DFT results

reaction Cu(CH3N(CH3)CH2CH(CH2)O)(dmap)* → Cu(dmap)* + CH3N(CH3)CH2CH(CH2)O* on Al-terminated θ-CuAl2(001), dmap: 1-dimethylamino-2-propoxide by rev-vdW-DF2 (remark: the barrier may be too low, as DFT didn't follow the whole path) → TS Cu···O distance (bond cleavage) 2.55 Å, rigid-slab imaginary frequency at the first-order saddle point, given as a positive number 25 cm^-1, Bader charge on the adsorbate in the transition state (net) -2.77 e, ZPE correction to Ea,fwd -0.02 eV
an isolated pair of neutral Pt and Pb atoms, lowest electronic state found, relative to the separate atoms by scalar-relativistic MP2 (remark: not checked against measurements; lacks spin-orbit coupling, which matters here) → interaction energy ΔE_int at 1.2 Å 160.4 eV, interaction energy ΔE_int at 1.3 Å 103.6 eV, interaction energy ΔE_int at 1.4 Å 66.43 eV, interaction energy ΔE_int at 1.5 Å 41.18 eV, interaction energy ΔE_int at 1.6 Å 24.20 eV, interaction energy ΔE_int at 1.8 Å 5.882 eV
zinc-blende SiGe, V_Si center, atomically ordered alloy, net magnetization 1 μB/cell (q = +1), 0 μB/cell (q = 0) by DFT-r2SCAN (remark: the spin is unsure; such values missed their lab check) → effective vibrational energy ħΩ of the charge +1 state along the +1/0 configuration coordinate 9 meV, ΔE_rel at q = 0, initial geometry q = +1 0.09 eV, Huang–Rhys factor S for relaxation in charge state 0 from the geometry of charge state +1 10, effective vibrational energy ħΩ of the charge 0 state along the +1/0 configuration coordinate 8 meV, photoluminescence linewidth at 0 K for recombination of a conduction-band electron with the defect in charge state +1 0.03 eV
clean W(110), MoCl5 adsorbed on a full inhibitor layer of C6H6 (bound by C6H6 → C6H5* + ½ H2; 2.7 per nm²), less one molecule per cell,, 1.48 nm² surface unit cell by rev-vdW-DF2//r²SCAN+rVV10 (remark: not checked against measurements; its electronic state is in doubt) → molecular adsorption energy, E(surface + molecule) − E(surface) − E(molecule) -5.43 eV
clean (100)-oriented TiN surface, reaction MoF6 → MoF6* (between the inhibitors) at a full inhibitor layer of butanethiol (bound by BuSH → C4H9S* + ½ H2; 5.6 per nm²), less one molecule per cell,, 1.78 nm² periodic slab, gas held at 10 Pa by transition-state theory on r²SCAN+rVV10 (remark: not checked against measurements; from a constrained structure, not a true saddle; the inhibitors move aside, over an unknown barrier; the reference layer relaxed to a lower form; the top may be a constrained point on the way into the layer; with estimated vibrations) → log10(k_−1/s⁻¹) for the reverse step at 400 °C -5.5, log10 of the fraction of impinging molecules that react at 400 °C 0.0
elementary step CH3CHCH* + * → CH3CHC* + H* on Co(0001) by RPBE//rev-vdW-DF2 → activation energy from the adsorbed reactant 0.31 eV
N_O in amorphous In-Zn oxide (In:Zn = 1:3), at the oxygen site bound to zinc at 1.99 and 2.02 Å and to indium at 2.13 and 2.30 Å prior to defect formation by DD-PBE0 (remark: a learned potential made the glass; not checked against measurements, and a related check on crystals missed; a single hole may be bound too weakly; one site in one model) → correlation energy U -0.03 eV
pseudomorphic Os overlayer on Ni(100), 3 ML film by r²SCAN+rVV10 → WF 5.59 eV, shortest adlayer–Ni(substrate) interatomic distance, first adlayer 2.59 Å, Bader partial charge per atom in the first layer -0.04 e, top-layer spin magnetic moment per atom (Hirshfeld, absolute value) 0.00 μ_B, top-layer d-band centroid relative to the Fermi energy -2.16 eV
gas-phase reaction SnCl3(OH) → SnCl2(OH) + Cl by ωB97M-V//PBE0-D3(BJ) → bond dissociation enthalpy, ΔH_298 353.1 kJ mol⁻¹, reaction Gibbs energy, ΔrG, at T = 298 K and p = 1 bar 313 kJ mol⁻¹, reaction Gibbs energy, ΔrG, at T = 500 K and p = 1 bar 285 kJ mol⁻¹, reaction Gibbs energy, ΔrG, at T = 700 K and p = 1 bar 256 kJ mol⁻¹
Mo (Im-3m, No. 229), substitutional P on the Mo site at the 1/2⟨111⟩ screw dislocation, b = 1/2⟨111⟩, ξ ∥ ⟨111⟩, defect repeated periodically every 8.1 Å along the line by DFT-PBEsol → P nearest-neighbour distance at the dislocation core 2.55 Å, Löwdin charge on P at the dislocation core -0.19 e, distance r from the core center, most stable site 1.7 Å, percentage excess in Voronoi volume at its preferred site in the pristine core 3.3 %
isolated system of one neutral aluminum atom and one neutral ruthenium atom, lowest electronic state found, classical scattering, repulsive part of the potential, Al projectile on a stationary Ru target, lab-frame energy by scalar-relativistic r²SCAN (remark: not checked against measurements) → stopping cross section due to elastic nuclear collisions at 127 eV 151 eV Å², stopping cross section due to elastic nuclear collisions at 380 eV 275 eV Å², stopping cross section due to elastic nuclear collisions at 1267 eV 452 eV Å², stopping cross section due to elastic nuclear collisions at 3801 eV 650 eV Å²
amorphous 2:1:3 indium-gallium-zinc oxide, Zn atom (bonded to 4 O at 1.98 to 2.08 Å), defect-free, melt-quenched sample 1 by DFT-r2SCAN (remark: such values missed their lab check; a learned potential made the glass) → C_Q(⁶⁷Zn) 17.0 MHz, quadrupolar asymmetry 0.43
substitutional H on an O site (H_O) in amorphous InGaZnO4 quenched at 3 K/ps, mean over 3 sites with 1 In + 1 Ga + 1 Zn around the site, Fermi level at the conduction band minimum, against ½O2 and ½H2 by DFT-HSE06 (remark: a learned potential made the glass; not checked against measurements) → defect formation energy E^f[X^q] for q = +1 3.23 eV
alpha-cristobalite SiO2 (101) surface, single silanol coverage 4.9 /nm², reaction O-MoCl4* + Si2H6 → O-MoHCl3* + SiH2(SiH3)Cl (ligand swap with a co-reactant; following O-H* + MoCl5 → O-MoCl4* + HCl; the grafted Mo is bonded to one O of the surface), surface cell area 1.63 nm² by r²SCAN+rVV10 → ZPE(TS) − ZPE(adsorbed state) 0.02 eV, ΔZPE of the transition state relative to the separated reactants 0.05 eV, ZPE correction to the adsorption energy of the unreacted adsorbed state 0.03 eV, zero-point vibrational contribution to the energy of reaction, from isolated reactants to isolated products 0.02 eV
gas-phase reaction Ga(dmp) → Ga + dmp, dmp: 3-dimethylaminopropyl by a collision-limit estimate on r²SCAN-D4//PBE0-D3(BJ) (remark: not checked against measurements) → log10 of the upper limit to the high-pressure-limit rate constant (s⁻¹) at 200 °C -12.9, log10 of the upper limit to the high-pressure-limit rate constant (s⁻¹) at 300 °C -7.6, log10 of the upper limit to the high-pressure-limit rate constant (s⁻¹) at 400 °C -3.8
reaction Ir(EtCp)(cod)* → Ir(cyclo[C(CHCH3)CHCHCHCH])(cod)* + H* on Ir(211), cod: 1,5-cyclooctadiene by harmonic transition-state theory on r²SCAN+rVV10//rev-vdW-DF2 (remark: the same calculation in rev-vdW-DF2 missed its lab check on barriers) → log10(kf/s⁻¹) at 200 °C 6.8, log10(kf/s⁻¹) at 300 °C 8.0, log10(kf/s⁻¹) at 400 °C 8.8, log₁₀(k_−1/s⁻¹), reverse step, per site with θ = 1 for each reacting adsorbate, T = 300 °C -2.5, reactive sticking coefficient at 300 °C (log10) 0.0
bare Ru(0001), reaction HfCpCl3 → C5H4Cl3Hf* + H* (by C-H scission; HfCpCl3 = trichloro(cyclopentadienyl)hafnium) at a full inhibitor layer of acetic acid (bound by AcOH → C2H3O2* + ½ H2; 7.6 per nm²), less one molecule per cell,, 1.57 nm² cell, gas at 10 Pa by transition-state theory on optB88-vdW//r²SCAN+rVV10 (remark: not checked against measurements; assumes that the H is carried off; with estimated vibrations) → log10 of the net turnover frequency in s⁻¹ at 150 °C, neglecting competing reactions -16.1, log10 of the net turnover frequency in s⁻¹ at 250 °C, neglecting competing reactions -13.4, log10 of the net turnover frequency in s⁻¹ at 350 °C, neglecting competing reactions -11.6
Si(100)-(2×1), with one H on each dimer atom, reaction Si-H* + SiMe3(NMe2) → Si-SiMe3* + HNMe2 (SiMe3(NMe2) = (dimethylamino)trimethylsilane), 1.18 nm² cell, gas at 10 Pa by transition-state theory on optB88-vdW//r²SCAN+rVV10 (remark: not checked against measurements) → log10 of the first-order rate constant for desorption of the gaseous product in s⁻¹ at 250 °C 12.7
w-Al0.75Sc0.25N:B with B at 8.33% of cation sites, (0001) thin film, in-plane biaxial strain +1%, one Al32Sc12B4N48 quasirandom supercell, homogeneous ferroelectric switching along the path through the planar h-BN-like configuration by DFT (LDA) → Ps = ΔP/2 along the c axis 115.3 μC/cm2
β-Ga2O3 (C2/m), As on O's site, charge 0, spin 1/2, on the O site with 3 Ga at a mean 1.91 Å, about Cs symmetry, nucleus: O with 3 Ga at 1.84 to 1.96 Å, 3.2 Å from the atom with the most spin, mean of 2 alike by DFT-HSE06 (remark: this charge is never the stable one) → Fermi contact hyperfine coupling a_iso of ¹⁷O -21.7 MHz, anisotropic part b of the ¹⁷O hyperfine interaction (A∥ = a_iso + 2b) -4.08 MHz, ¹⁷O NQCC 6.71 MHz, η_EFG 0.04, net spin within the atom's Voronoi cell 0.030 electrons, PAW-sphere s spin population of the atom 0.003 electrons
amorphous In-Ga-Zn oxide (In:Ga:Zn = 5:1:3), In atom (neighbours O at 2.14, 2.18, 2.18, 2.20 and 2.20 Å; nearest metal In at 3.26 Å; 4.83 Å from the defect) at an O vacancy (charge +1; the missing O was bonded to 2 In, 1 Ga and 1 Zn; nearest metals Ga at 2.1 Å, In at 2.2 Å, In at 2.5 Å, Zn at 2.5 Å and In at 3.5 Å) by DFT-r2SCAN (remark: a learned potential made the glass; the structure isn't a minimum in HSE06; it may ionize in a larger cell; this form is never the stable one in HSE06) → integrated s spin density within the atom's PAW sphere 0.005 electrons, np↑ − np↓ within the atomic PAW sphere 0.001 electrons, atomic d spin population ρd within the PAW radius 0.000 electrons
2H-WSe2 (P63/mmc, No. 194), Ta_i center by DFT-HSE06 (remark: a lower state may be missing; spin-orbit coupling matters here, and is left out; less sure for a partly filled d or f shell; a charge may not be stable; this method missed its lab check) → E(0/2-) - E_VBM 1.38 eV, E_CBM - E(0/2-) 0.13 eV
gaseous TiF2(OH), name: difluoro(hydroxo)titanium by binary-encounter-Bethe (BEB) theory on Hartree-Fock orbitals with an ωB97M-V threshold (remark: not checked against measurements; Hartree-Fock's electronic state may differ from DFT's) → total electron impact ionisation cross-section at 70 eV 6.18 Å², total electron impact ionisation cross-section at 100 eV 6.61 Å², total electron impact ionisation cross-section at 200 eV 6.05 Å², total electron impact ionisation cross-section at 500 eV 3.99 Å², total electron impact ionisation cross-section at 1000 eV 2.54 Å²
amorphous 3:1:1 indium-gallium-zinc oxide, Ga atom (bonded to 5 O at 1.86 to 2.03 Å), defect-free, melt-quenched sample 1 by DFT-r2SCAN (remark: such values missed their lab check; a learned potential made the glass) → ⁷¹Ga quadrupole coupling constant (C_Q) -13.8 MHz, quadrupolar asymmetry 0.49